Ge5Si11 [P1], (100) surface by r2SCAN (remark: may be polar) → surface energy 1.50 J/m2
TiW7 [P4/mmm], (113) surface by r2SCAN → surface energy 3.68 J/m2
Li6Pd2Si [R-3m], (10-11) surface by r2SCAN → surface energy 0.90 J/m2
PbTi3O7 [P2_1/m], (010) facet by r2SCAN → surface energy 0.77 J/m2
Mg4SiS6 [Cc], (001) surface by r2SCAN → surface energy 0.58 J/m2
6H-BaTcO3, (11-23) facet by r2SCAN → surface energy 1.40 J/m2
aluminum iodide [C2/m], (111) facet by r2SCAN → surface energy 0.03 J/m2
MnFe2B4 [Immm], (110) facet by PBEsol → surface energy 2.39 J/m2
Ti3Te4 [P63/m], (21-31) surface by r2SCAN → surface energy 0.51 J/m2
Ba2Pd(AsO4)2 [C2/m], (001) facet by r2SCAN+rVV10 → surface energy 0.42 J/m2
SmRhSn [P-62m], (11-21) facet by r2SCAN → surface energy 1.14 J/m2
Hf2Ta2C3 [C2/m], (201) facet by r2SCAN → surface energy 2.59 J/m2
zinc blende boron phosphide [F-43m], (211) facet by r2SCAN (remark: may be polar) → surface energy 2.45 J/m2
Na5AgO4 [C2/m], (131) facet by r2SCAN → surface energy 0.76 J/m2
Mn3Fe5 [Cmmm], (311) facet by r2SCAN → surface energy 2.31 J/m2
Ag3SbSe2S2 [C2], (001) facet by r2SCAN+rVV10 → surface energy 0.39 J/m2
tricopper silicide [P6_3/mmc], (21-30) facet by r2SCAN → surface energy 1.29 J/m2
LiCaH [P4/nmm], (103) facet by r2SCAN → surface energy 0.54 J/m2
sinoite (disilicon dinitride oxide), (010) facet by r2SCAN → surface energy 2.27 J/m2
RbNaPbO3 [Cmcm], (201) facet by r2SCAN+rVV10 → surface energy 0.66 J/m2
Sc6Ni2Rh [Immm], (112) facet, without spin polarization by r2SCAN → surface energy 1.50 J/m2
Rb2KScF6 [I4/m], (110) surface by r2SCAN → surface energy 0.40 J/m2
Fe3Au [P4/mmm], (102) facet by r2SCAN → surface energy 1.79 J/m2
CaCo2Ga3 [Cmcm], (310) surface by r2SCAN → surface energy 1.25 J/m2